compound	functional	remark	work of separation of the perfect crystal along the grain boundary planes [J/m²]
Σ17(223)[1-10] STGB in fcc Ag	DFT-r2SCAN	not checked against measurements	2.01
Hf (hcp) bicrystal with a (11-22) symmetric tilt boundary, rotation axis [1-100]	DFT-r2SCAN	not checked against measurements	4.30